Calculated properties

HSE06 gives the (010) surface of Rb2In2As2O (space group C2/m) (4.3 Å film) an average nearest-neighbor distance of 2.434 angstrom, a film thickness (nucleus to nucleus) of 3.932 angstrom and a shortest interatomic distance of 2.058 angstrom.
HSE06 predicts that the (010) surface of Sc2Ge2Se5 (space group Cm) (5.5-Å-thick slab) has an average nearest-neighbor distance of 2.563 angstrom, a film thickness (nucleus to nucleus) of 3.320 angstrom and a shortest interatomic distance of 2.533 angstrom.
r2SCAN predicts that the (010) surface of TaNb2Mo3 (space group Amm2) (8.0 Å film) has an average nearest-neighbor distance of 2.584 angstrom, a film thickness (nucleus to nucleus) of 6.420 angstrom and a shortest interatomic distance of 2.420 angstrom.
r2SCAN gives the (101) surface of Hf2Nb2Zn (space group I4/mmm) (9.8-Å-thick slab) an average nearest-neighbor distance of 2.786 angstrom, a film thickness (nucleus to nucleus) of 8.664 angstrom and a shortest interatomic distance of 2.684 angstrom.
r2SCAN gives the (001) surface of YNiIn2 (space group Cmcm) (14.5-Å-thick slab) an average nearest-neighbor distance of 2.721 angstrom, a film thickness (nucleus to nucleus) of 13.80 angstrom and a shortest interatomic distance of 2.616 angstrom.
PBEsol predicts that the (010) surface of PdNi3 (space group C2/m) (7.7-Å-thick slab) has an average nearest-neighbor distance of 2.410 angstrom, a film thickness (nucleus to nucleus) of 6.563 angstrom and a shortest interatomic distance of 2.361 angstrom.
rVV10 gives an ultrathin sheet of SnGeSb4Te8 (space group Pm) (2-layer slab) an average nearest-neighbor distance of 3.028 angstrom, a thickness excluding van der Waals radii of 25.61 angstrom and an average interlayer spacing of 14.21 angstrom.
r2SCAN gives the (0001) surface of ZnIr2Sn2 (space group P-3m1) (11.0-Å-thick slab) an average nearest-neighbor distance of 2.674 angstrom, a film thickness (nucleus to nucleus) of 9.149 angstrom and a shortest interatomic distance of 2.654 angstrom.
r2SCAN gives the (001) surface of Au4Al (space group P213) (6.9-Å-thick slab) an average nearest-neighbor distance of 2.591 angstrom, a film thickness (nucleus to nucleus) of 5.240 angstrom and a shortest interatomic distance of 2.510 angstrom.
r2SCAN predicts that the (10-10) surface of Mg3PdAl3Ge2 (space group P-62m) (17.5-Å-thick slab) has an average nearest-neighbor distance of 2.624 angstrom, a film thickness (nucleus to nucleus) of 16.09 angstrom and a shortest interatomic distance of 2.528 angstrom.
PBEsol predicts that the (001) surface of Ca2MnN3 (space group P-1) (5.8 Å film) has an average nearest-neighbor distance of 1.919 angstrom, a film thickness (nucleus to nucleus) of 4.726 angstrom and a shortest interatomic distance of 1.642 angstrom.
r2SCAN gives the (11-20) surface of Sn3SeTe2 (space group P-3m1) (8.7-Å-thick slab) an average nearest-neighbor distance of 2.866 angstrom, a film thickness (nucleus to nucleus) of 6.788 angstrom and a shortest interatomic distance of 2.764 angstrom.
PBEsol gives a (110) slab of SrCa2Al (thickness t ≈ 8 Å (ordered-cell indices), Sc substitution at the outermost Ca sites) an average nearest-neighbor distance of 3.037 angstrom, a thickness excluding van der Waals radii of 6.188 angstrom and a nearest-neighbour separation between a substitutional atom and the host film of 2.881 angstrom.
HSE06 predicts that the (11-20) surface of RbScTe2 (space group R-3m) (10.6-Å-thick slab) has an average nearest-neighbor distance of 3.047 angstrom, a film thickness (nucleus to nucleus) of 9.628 angstrom and a shortest interatomic distance of 2.777 angstrom.
PBEsol predicts that the (10-10) surface of GdPdTl (space group P-62m) (20.0-Å-thick slab) has an average nearest-neighbor distance of 2.863 angstrom, a film thickness (nucleus to nucleus) of 18.18 angstrom and a shortest interatomic distance of 2.792 angstrom.
r2SCAN predicts that the (10-11) surface of VNi6Ge6 (space group P6/mmm) (3.8-Å-thick slab) has an average nearest-neighbor distance of 2.303 angstrom, a film thickness (nucleus to nucleus) of 4.290 angstrom and a shortest interatomic distance of 2.213 angstrom.
r2SCAN gives the (10-10) surface of Zr3Ti3GeSi2 (space group P-62m) (18.2-Å-thick slab) an average nearest-neighbor distance of 2.665 angstrom, a film thickness (nucleus to nucleus) of 16.90 angstrom and a shortest interatomic distance of 2.573 angstrom.
r2SCAN gives the (10-10) surface of Cs5CuAs2 (space group R-3m) (7.1-Å-thick slab) an average nearest-neighbor distance of 3.071 angstrom, a film thickness (nucleus to nucleus) of 10.78 angstrom and a shortest interatomic distance of 2.269 angstrom.
PBEsol gives a (110) slab of CrMnAl2 (≈10 Å thick, Al → Cd substitution at the outermost Al sites) an average nearest-neighbor distance of 2.371 angstrom, a thickness excluding van der Waals radii of 9.816 angstrom and a nearest-neighbour separation between a substitutional atom and the host film of 2.665 angstrom.
r2SCAN predicts that the (10-10) surface of TaWN (space group P31m) (18.0-Å-thick slab) has an average nearest-neighbor distance of 2.076 angstrom, a film thickness (nucleus to nucleus) of 16.50 angstrom and a shortest interatomic distance of 1.978 angstrom.
r2SCAN predicts that the (100) surface of Zr2Zn3 (space group Fdd2) (9.3-Å-thick slab) has an average nearest-neighbor distance of 2.630 angstrom, a film thickness (nucleus to nucleus) of 8.429 angstrom and a shortest interatomic distance of 2.487 angstrom.
HSE06 predicts that the (100) surface of In3Al2PAs4 (space group Imm2) (6.2-Å-thick slab) has an average nearest-neighbor distance of 2.503 angstrom, a film thickness (nucleus to nucleus) of 4.816 angstrom and a shortest interatomic distance of 2.354 angstrom.
r2SCAN gives the (11-20) surface of TiCrAlC (space group P-6m2) (7.3-Å-thick slab) (remark: doubtful) an average nearest-neighbor distance of 2.145 angstrom, a film thickness (nucleus to nucleus) of 6.110 angstrom and a shortest interatomic distance of 1.901 angstrom.
HSE06 gives the (10-10) surface of Cd6S2Se3Te (space group P31m) (19.3-Å-thick slab) an average nearest-neighbor distance of 2.583 angstrom, a film thickness (nucleus to nucleus) of 17.84 angstrom and a shortest interatomic distance of 2.451 angstrom.
HSE06 gives the (001) surface of LaVO4 (space group I41/a) (8.9-Å-thick slab) an average nearest-neighbor distance of 1.825 angstrom, a film thickness (nucleus to nucleus) of 7.695 angstrom and a shortest interatomic distance of 1.672 angstrom.
HSE06 predicts that the (10-10) surface of VMoF6 (space group R-3) (4.5-Å-thick slab) has an average nearest-neighbor distance of 1.910 angstrom, a film thickness (nucleus to nucleus) of 4.132 angstrom and a shortest interatomic distance of 1.741 angstrom.
r2SCAN predicts that the (010) surface of Co2Pt6Ni (space group Fmmm) (22.5-Å-thick slab) has an average nearest-neighbor distance of 2.596 angstrom, a film thickness (nucleus to nucleus) of 20.56 angstrom and a shortest interatomic distance of 2.577 angstrom.
r2SCAN gives the (001) surface of BaSn2O3 (space group Imma) (15.4 Å film) an average nearest-neighbor distance of 2.171 angstrom, a film thickness (nucleus to nucleus) of 13.63 angstrom and a shortest interatomic distance of 2.014 angstrom.
r2SCAN predicts that the (010) surface of ScTa2Ru (space group Immm) (4.5-Å-thick slab) has an average nearest-neighbor distance of 2.618 angstrom, a film thickness (nucleus to nucleus) of 2.904 angstrom and a shortest interatomic distance of 2.611 angstrom.
r2SCAN predicts that the (11-20) surface of Li2CaAg2As2 (space group R-3m) (11.0 Å film) has an average nearest-neighbor distance of 2.643 angstrom, a film thickness (nucleus to nucleus) of 9.154 angstrom and a shortest interatomic distance of 2.538 angstrom.
r2SCAN gives the (101) surface of FeSi2 (space group P4/mmm) (11.9 Å film) an average nearest-neighbor distance of 2.289 angstrom, a film thickness (nucleus to nucleus) of 10.42 angstrom and a shortest interatomic distance of 2.236 angstrom.
HSE06 predicts that the (001) surface of ZnSb2 (space group P21/c) (4.3-Å-thick slab) has an average nearest-neighbor distance of 2.611 angstrom, a film thickness (nucleus to nucleus) of 4.136 angstrom and a shortest interatomic distance of 2.582 angstrom.